{"formula": "Al diffusion along the Σ11 (113)[1-10] symmetric tilt grain boundary in bcc Mo", "xc": "DFT-r2SCAN", "remark": "this method missed its lab check", "activation energy for diffusion along [1-10] (including any defect formation energy) [eV]": 1.95, "activation energy for diffusion along [33-2] (including any defect formation energy) [eV]": 3.03, "minimum activation energy over directions, referenced to bulk diffusion [eV]": -2.50, "lowest grain-boundary diffusion activation energy relative to bulk, including the segregation energy [eV]": -2.97}
{"formula": "Cu migration along the Σ5 (310)[001] symmetric tilt grain boundary in fcc Al", "xc": "RPBE", "remark": "the same calculation in r2SCAN missed its lab check", "activation energy for diffusion along [001] (including any defect formation energy) [eV]": 0.54, "activation energy for diffusion along [1-30] (including any defect formation energy) [eV]": 1.12, "minimum activation energy over directions, referenced to bulk diffusion [eV]": -0.60, "lowest grain-boundary diffusion activation energy relative to bulk, including the segregation energy [eV]": -0.94}
{"formula": "S diffusion along the (10-12)[1-210] symmetric tilt grain boundary in hcp Ru", "xc": "DFT-PBEsol", "remark": "the same calculation in r2SCAN missed its lab check", "activation energy for diffusion along [1-210] (including any defect formation energy) [eV]": 1.87, "activation energy for diffusion along [10-1-1] (including any defect formation energy) [eV]": 3.53, "minimum activation energy over directions, referenced to bulk diffusion [eV]": -1.36, "lowest grain-boundary diffusion activation energy relative to bulk, including the segregation energy [eV]": -2.88}
{"formula": "H migration along the Σ5 (310)[001] symmetric tilt grain boundary in fcc Ir", "xc": "DFT-r2SCAN", "remark": "this method missed its lab check", "activation energy for diffusion along [001] (including any defect formation energy) [eV]": 0.27, "activation energy for diffusion along [1-30] (including any defect formation energy) [eV]": 0.09, "minimum activation energy over directions, referenced to bulk diffusion [eV]": -0.21, "lowest grain-boundary diffusion activation energy relative to bulk, including the segregation energy [eV]": -1.03}
{"formula": "Zr migration along the Ti-terminated Rh(111)/TiN(111) coincidence interface", "case": "matched at 16:13 surface cells, rotated by 13.9°, TiN strained by -0.4% and -0.4%", "xc": "RPBE", "remark": "the same calculation in r2SCAN missed its lab check; an idealized interface; metastable, as the host can rebuild around the defect", "activation energy for diffusion along [-101] (including any defect formation energy) [eV]": 2.90, "activation energy for diffusion along [1-21] (including any defect formation energy) [eV]": 2.90, "minimum activation energy over directions, referenced to bulk diffusion [eV]": -0.33, "lowest grain-boundary diffusion activation energy relative to bulk, including the segregation energy [eV]": -0.33}
{"formula": "Ag transport along the Σ5 (001) twist grain boundary in fcc Cu", "xc": "RPBE", "remark": "the same calculation in r2SCAN missed its lab check", "activation energy for diffusion along [310] (including any defect formation energy) [eV]": 0.79, "activation energy for diffusion along [-130] (including any defect formation energy) [eV]": 0.89, "minimum activation energy over directions, referenced to bulk diffusion [eV]": -0.76, "lowest grain-boundary diffusion activation energy relative to bulk, including the segregation energy [eV]": -1.20}
{"formula": "Bi migration along the Σ5 (310)[001] symmetric tilt grain boundary in fcc Rh", "xc": "DFT-r2SCAN", "remark": "this method missed its lab check", "activation energy for diffusion along [001] (including any defect formation energy) [eV]": 2.14, "activation energy for diffusion along [1-30] (including any defect formation energy) [eV]": 2.24}
{"formula": "Ag diffusion along the Ru(0001)/Ti-terminated TiN(111) coincidence interface", "case": "matched at 16:13 surface cells, rotated by 13.9°, TiN strained by 0.3% and 0.3%", "xc": "DFT-PBEsol", "remark": "the same calculation in r2SCAN missed its lab check; an idealized interface", "activation energy for diffusion along [2-1-10] (including any defect formation energy) [eV]": 4.05, "activation energy for diffusion along [01-10] (including any defect formation energy) [eV]": 4.05, "minimum activation energy over directions, referenced to bulk diffusion [eV]": -1.05, "lowest grain-boundary diffusion activation energy relative to bulk, including the segregation energy [eV]": -1.85}